Computed values

We ran LDA on α-cristobalite silicon(IV) oxide [P4$_1$2$_1$2, no. 92] (remark: doubtful) and found that its lattice constant c is 6.876 Å. In the lab, it shows a = 4.97, c = 6.92 Å (α cristobalite). We ran PBE on HfZrGe2O8 [I-4] and found that its volume is 10.7 Å³ per atom.